First-principles data

Q: What does rev-vdW-DF2 give for atomic H adsorbed on Ru(0001) precovered with 1.9 dmbd per nm² (1.59 nm² cell, dmbd: 2,3-dimethylbutadiene)?
A: The shortest bond from adsorbate H to surface Ru is 1.90 Å.